First-principles data

Within r2SCAN, Ti₁₀NbW₃N₁₄ (space group P1, triclinic) is found to have a ΔHf of -1.48 eV per atom.
MgSi₂B₁₂ (space group Cmc2₁, orthorhombic) was studied in r2SCAN, where its ΔHf equals -0.11 eV per atom.
Within r2SCAN+rVV10, La2CoSb3 (space group Ibca) is found to have a ΔHf of -0.96 eV per atom.
BaWC2 (space group P1) was studied in r2SCAN+rVV10, where its ΔHf equals 0.03 eV per atom.
Within r2SCAN, Mo₄B (space group P-4m2, tetragonal) is found to have a ΔHf of -0.21 eV per atom.
Nd₂Tb₄O₈(O₂) (space group C2/m, monoclinic) was studied in r2SCAN, where its ΔHf equals -3.52 eV per atom.
Mg₂ZrAu (space group P4₂/mmc, tetragonal) was studied in r2SCAN, where its ΔHf equals -0.29 eV per atom.
MgAl₂Se₄ (space group Cmmm, orthorhombic) was studied in r2SCAN+rVV10, where its ΔHf equals -1.11 eV per atom.